First-principles data

With vdW-DF3-opt1, we obtain for Hf2MoSe3Te3 (P3m1) a calculated energy gap of 0.00 eV.
Calculations on V2Sn3Se10 (C2/m) with r²SCAN+D3(BJ) yield a calculated energy gap of 0.00 eV.